Simulation summary

ordered AgGa<sub>0.5</sub>Al<sub>0.5</sub>S<sub>2</sub> (I-4) | DFT-r2SCAN | shear modulus μ: 20 GPa | elastic modulus (E): 55 GPa
Au<sub>4</sub>Ag<sub>5</sub>Li (Cmmm) | DFT-r2SCAN | shear modulus μ: 29 GPa | elastic modulus (E): 81 GPa
Mo<sub>3</sub>Fe<sub>2</sub>AgO<sub>12</sub> (P-1) | r2SCAN+U | shear modulus μ: 26 GPa | elastic modulus (E): 66 GPa
InY<sub>2</sub> (P6<sub>3</sub>/mmc) | DFT-r2SCAN | shear modulus μ: 30 GPa | elastic modulus (E): 77 GPa